DFT results

gas-phase dissociation Se(iPr)2 → Se(iPr) + iPr; ωB97M-V//ωB97X-D3(BJ) (remark: not checked against measurements); bond dissociation energy at 0 K: 2.50 eV
gas-phase dissociation InMe2(NEtMe) → InMe2 + NEtMe; r2SCAN-D4//ωB97X-D3(BJ) (remark: not checked against measurements); bond dissociation energy at 0 K: 2.40 eV
vapor-phase Si(OH)2 splitting into neutral Si(OH) and OH fragments; CCSD(T)//ωB97X-D3(BJ) (remark: not checked against measurements); bond dissociation energy at 0 K: 5.37 eV
gas-phase dissociation SiCl2(py) → SiCl(py) + Cl, py: pyridine; PBE0-D3(BJ)//ωB97X-D3(BJ) (remark: not checked against measurements); bond dissociation energy at 0 K: 3.98 eV
unimolecular decomposition of Nb(SiH3)Cl4(g) to Nb(SiH3)Cl3(g) and Cl(g); PBE0-D3(BJ)//ωB97X-D3(BJ) (remark: not checked against measurements); bond dissociation energy at 0 K: 3.34 eV
fragmentation of ScS into scandium and sulfur atoms in the vapor phase; B2GP-PLYP-D3(BJ)//ωB97X-D3(BJ) (remark: not checked against measurements); bond dissociation energy at 0 K: 4.84 eV
unimolecular decomposition of WClBr(g) to WBr(g) and Cl(g); r2SCAN-D4//ωB97X-D3(BJ) (remark: not checked against measurements; a ground state's spin is unsure); bond dissociation energy at 0 K: 4.55 eV
gas-phase dissociation Sn(tBu)(NMe2)2 → Sn(NMe2)2 + tBu; r2SCAN-D4//ωB97X-D3(BJ) (remark: not checked against measurements); bond dissociation energy at 0 K: 0.47 eV
gas-phase dissociation Rh(hfac)(cod) → Rh(cod) + hfac, cod: 1,5-cyclooctadiene, hfac: hexafluoroacetylacetonato; PBE0-D3(BJ)//ωB97X-D3(BJ) (remark: not checked against measurements); bond dissociation energy at 0 K: 4.65 eV
gas-phase dissociation Nb(NtBu)Br2 → Nb(NtBu)Br + Br; PBE0-D3(BJ)//ωB97X-D3(BJ) (remark: not checked against measurements); bond dissociation energy at 0 K: 4.27 eV
the gas-phase dissociation CF3CH2CH3 → CH3CH2CF2 + F, parent molecule: 1,1,1-trifluoropropane; ωB97M-V//ωB97X-D3(BJ) (remark: not checked against measurements); bond dissociation energy at 0 K: 5.49 eV
gas-phase dissociation MoO(OEt) → Mo(OEt) + O; B2GP-PLYP-D3(BJ)//ωB97X-D3(BJ) (remark: not checked against measurements); bond dissociation energy at 0 K: 6.96 eV
gas-phase dissociation InF3(py) → InF3 + pyridine, py: pyridine; PBE0-D3(BJ)//ωB97X-D3(BJ) (remark: not checked against measurements); bond dissociation energy at 0 K: 1.57 eV
gas-phase dissociation Rh(Me-amd)(C2H4)2 → Rh(Me-amd)(C2H4) + C2H4, Me-amd: N,N'-dimethylacetamidinato; r2SCAN-D4//ωB97X-D3(BJ) (remark: not checked against measurements); bond dissociation energy at 0 K: 1.78 eV
unimolecular decomposition of CClBrI(g) to CClI(g) and Br(g); CCSD(T)//ωB97X-D3(BJ) (remark: not checked against measurements); bond dissociation energy at 0 K: 2.26 eV
the gas-phase dissociation TaHF4 → TaHF3 + F; r2SCAN-D4//ωB97X-D3(BJ) (remark: not checked against measurements); bond dissociation energy at 0 K: 6.17 eV
the gas-phase dissociation SbCl2 → SbCl + Cl; PBE0-D3(BJ)//ωB97X-D3(BJ) (remark: not checked against measurements); bond dissociation energy at 0 K: 3.24 eV
unimolecular decomposition of MoO2HCl(g) to Mo(O)HCl(g) and O(g); r2SCAN-D4//ωB97X-D3(BJ) (remark: not checked against measurements); bond dissociation energy at 0 K: 6.56 eV
the gas-phase dissociation Hf(CH2tBu)Cl3 → HfCl3 + CH2tBu; B2GP-PLYP-D3(BJ)//ωB97X-D3(BJ) (remark: not checked against measurements); bond dissociation energy at 0 K: 3.31 eV
gas-phase dissociation Ta(NEt)Cl3 → TaCl3 + NEt; B2GP-PLYP-D3(BJ)//ωB97X-D3(BJ) (remark: not checked against measurements; a ground state's spin is unsure); bond dissociation energy at 0 K: 6.49 eV
gas-phase dissociation Ru(EtCp)(dmpd) → Ru(dmpd) + EtCp, dmpd: 2,4-dimethylpentadienyl; PBE0-D3(BJ)//ωB97X-D3(BJ) (remark: not checked against measurements); bond dissociation energy at 0 K: 5.26 eV
gas-phase dissociation ZnH(NEt2) → Zn(NEt2) + H; B2GP-PLYP-D3(BJ)//ωB97X-D3(BJ) (remark: not checked against measurements); bond dissociation energy at 0 K: 3.43 eV
vapor-phase BH2(NCO) splitting into neutral BH2 and NCO fragments; ωB97M-V//ωB97X-D3(BJ) (remark: not checked against measurements); bond dissociation energy at 0 K: 5.94 eV
the gas-phase dissociation GeCl4(py) → GeCl3(py) + Cl, py: pyridine; r2SCAN-D4//ωB97X-D3(BJ) (remark: not checked against measurements); bond dissociation energy at 0 K: 3.20 eV
gas-phase dissociation MoCp(OMe) → Mo(OMe) + Cp; B2GP-PLYP-D3(BJ)//ωB97X-D3(BJ) (remark: not checked against measurements); bond dissociation energy at 0 K: 4.48 eV
the gas-phase dissociation Y(NH2)2 → Y(NH2) + NH2; ωB97M-V//ωB97X-D3(BJ) (remark: not checked against measurements); bond dissociation energy at 0 K: 3.58 eV
gas-phase dissociation AlH2(SiMe3) → AlH2 + SiMe3; ωB97M-V//ωB97X-D3(BJ) (remark: not checked against measurements); bond dissociation energy at 0 K: 2.99 eV
the gas-phase dissociation LuBr2 → LuBr + Br; CCSD(T)//ωB97X-D3(BJ) (remark: not checked against measurements); bond dissociation energy at 0 K: 3.72 eV
gas-phase dissociation SiMe3Cl → SiMe3 + Cl; B2GP-PLYP-D3(BJ)//ωB97X-D3(BJ) (remark: not checked against measurements); bond dissociation energy at 0 K: 4.99 eV
unimolecular decomposition of SnH3(NCO)(g) to SnH2(NCO)(g) and H(g); CCSD(T)//ωB97X-D3(BJ) (remark: not checked against measurements); bond dissociation energy at 0 K: 3.19 eV
gas-phase dissociation BBr3(NCMe) → BBr2(NCMe) + Br, NCMe: acetonitrile; B2GP-PLYP-D3(BJ)//ωB97X-D3(BJ) (remark: not checked against measurements); bond dissociation energy at 0 K: 2.96 eV
unimolecular decomposition of Si(SiH3)F(g) to Si(SiH3)(g) and F(g); CCSD(T)//ωB97X-D3(BJ) (remark: not checked against measurements); bond dissociation energy at 0 K: 5.96 eV